DFT results

- ordered Mo$_{0.5}$W$_{0.5}$Si$_2$ (Cmmm): DFT (PBEsol) bulk modulus K 226 GPa
- half-Heusler lithium zinc arsenide (F$\bar{4}$3m), (001) biaxial strain, ε = -1%: PET-OMat-S+D3(BJ) (machine-learned potential) E$_{strain}$ 1.273 meV per atom, mean in-plane stress σ$_∥$ (positive = tensile) -1.251 GPa